Within ωB97M-V with measured sublimation enthalpies and rev-vdW-DF2's formation energy of the solid, the reaction 5 Ti(CH3CH(CH3)O)4(g) + 3/2 Si3H8(g) → Ti5Si3(s) + 20 CH3C(CH3)O(g) + 13 H2(g) + 3/2 SiH4(g) (remark: this method missed its lab check) is found to have a reaction enthalpy at 298 K of 22.89 eV.
the reaction Ni(Me-amd)2(g) + 2 N2H4(g) → Ni(s) + 8 HCN(g) + 9 H2(g) (Me-amd: N,N'-dimethylacetamidinate) was studied in ωB97M(2) with measured sublimation enthalpies (remark: the same calculation in ωB97M-V missed its lab check), where its reaction enthalpy at 298 K equals 8.47 eV.
Within CCSD(T) with measured sublimation enthalpies and rev-vdW-DF2's formation energy of the solid, the overall reaction MoO₂Br₂(g) + 8/3 SiH₃CH₃(g) -> MoSi₂(s) + 2/3 SiBr₃CH₃(g) + 2 CO(g) + 7 H₂(g) is found to have a reaction enthalpy at 298 K of -0.26 eV.
Within ωB97M-V with measured sublimation enthalpies, the reaction Mo(PhMe)2(g) + 6 H2(g) → Mo(s) + 7 C2H4(g) (remark: this method missed its lab check) is found to have a reaction enthalpy at 298 K of 0.66 eV.
the reaction 2 Co(acac)2(g) + 7 Si2Cl6(g) → Co2Si(s) + 13 SiCl2(g) + 6 C2H2(g) + 8 CO(g) + 16 HCl(g) (acac: acetylacetonate) was studied in ωB97M(2) with measured sublimation enthalpies and rev-vdW-DF2's formation energy of the solid (remark: the same calculation in ωB97M-V missed its lab check), where its reaction enthalpy at 298 K equals 51.54 eV.
Within CCSD(T) with measured sublimation enthalpies, the reaction Al(C2H5)3(g) + 1/3 [CuI]3(g) → Cu(s) + Al(C2H5)2I(g) + 1/2 C2H4(g) + 1/2 C2H6(g) is found to have a reaction enthalpy at 298 K of -0.61 eV.
the reaction Ru(dmbd)(CO)3(g) + 6 AlH3(N(CH3)3)(g) → RuAl6(s) + 6 N(CH3)3(g) + 2 CH3CHCH2(g) + 3 CO(g) + 8 H2(g) (dmbd: 2,3-dimethylbutadiene) was studied in ωB97M-V with measured sublimation enthalpies and rev-vdW-DF2's formation energy of the solid (remark: this method missed its lab check), where its reaction enthalpy at 298 K equals 0.10 eV.
the reaction W((CH3)3CN)2(N(CH3)2)2(g) + 12 H2O(g) → W(s) + 12 CO(g) + 27 H2(g) + 2 N2(g) was studied in ωB97M(2) with measured sublimation enthalpies (remark: the same calculation in ωB97M-V missed its lab check), where its reaction enthalpy at 298 K equals 19.01 eV.
the reaction ScCp2Cl(g) + 10 SiHCl3(g) → ScSi(s) + 6 SiCl4(g) + 3 SiCl2(g) + 5 C2H2(g) + 9/2 H2(g) + HCl(g) was studied in CCSD(T) with measured sublimation enthalpies and rev-vdW-DF2's formation energy of the solid, where its reaction enthalpy at 298 K equals 16.79 eV.
Within ωB97M-V with measured sublimation enthalpies, the reaction Ir(hfac)(CO)2(g) + 15/4 O2(g) → Ir(s) + 3 CF2O(g) + 4 CO2(g) + 1/2 H2O(g) (hfac: hexafluoroacetylacetonate) (remark: this method missed its lab check) is found to have a reaction enthalpy at 298 K of -16.71 eV.
the reaction 2 Ni(CH2CHCH2)Cp(g) + 2 SiHCl3(g) → Ni2Si(s) + 2 CpH(g) + SiCl2(g) + 3 C2H2(g) + 4 HCl(g) was studied in ωB97M(2) with measured sublimation enthalpies and rev-vdW-DF2's formation energy of the solid (remark: the same calculation in ωB97M-V missed its lab check), where its reaction enthalpy at 298 K equals 10.73 eV.
Within CCSD(T) with measured sublimation enthalpies, the reaction Pt(acac)2(g) + 4 chd(g) → Pt(s) + 2 Hacac(g) + 4 C6H6(g) + 3 H2(g) (Hacac: acetylacetone (enol), acac: acetylacetonate, chd: 1,3-cyclohexadiene) is found to have a reaction enthalpy at 298 K of -2.57 eV.
the reaction RuF5(g) + 4/3 Al(CH3)3(g) → RuAl(s) + 1/3 AlF3(g) + 4 CH3F(g) was studied in CCSD(T) with measured sublimation enthalpies and rev-vdW-DF2's formation energy of the solid, where its reaction enthalpy at 298 K equals -6.39 eV.
the reaction 5 Al(CH3CH(CH2)CH3)3(g) + TiI4(g) → TiAl(s) + 4 Al(CH3CH(CH2)CH3)2I(g) + 7 CH3C(CH2)CH3(g) + 7/2 H2(g) was studied in CCSD(T) with measured sublimation enthalpies and rev-vdW-DF2's formation energy of the solid, where its reaction enthalpy at 298 K equals 3.05 eV.